We ran TASK on P incorporated on the S sublattice in Cs4SSe (space group R-3m) (1 in 4) and found that its net spin moment of the cell is 1 μB and its largest spin moment on one atom is 0.354 μB.

We ran WC on the (1 1 1) face of rubidium ruthenium iodide (Rb2RuI6) (space group Fm-3m) (6.4 Å film) and found that its net moment is 0.22 μB/atom.